Simulation summary

a free-standing (101) film of 6 cation layers cut from tetragonal (P42/nmc) ZrO2, indexed on a 3.6 × 3.6 × 5.2 Å cell, bare, doped with 2 In for Zr and 1 O vacancy per 45 Å² cell, dopants in the second cation layer | one-shot HSE06 on r²SCAN+rVV10 orbitals and geometries (remark: not checked against measurements) | incorporation energy per In dopant from C-type In2O3, with monoclinic ZrO2 as by-product 0.200 eV per In
free-standing wurtzite (P6_3mc) GaN(0001) slab with 7 cation layers, 2×2 cell, 3 pairs of OH⁻ (+ face) and H⁺ (− face), 1 Ga → In per 35 Å² cell, dopants in the outermost cation plane at the + face | PBEsol on r²SCAN+rVV10 geometries (remark: not checked against measurements) | solution energy (taking up wurtzite InN and giving off wurtzite GaN) -0.751 eV per In
free-standing wurtzite (P6_3mc) ZnO(0001) slab with 7 cation layers, 2×2 cell, with 2 × (OH⁻ added on the positive face and H⁺ added on the negative face), doped with 1 In for Zn and 1 N for O per 36 Å² cell, dopants in the middle layers | LDA on r²SCAN+rVV10 geometries (remark: not checked against measurements) | solution energy (taking up bixbyite In2O3 and NH3 and giving off wurtzite ZnO and H2O) 2.081 eV per In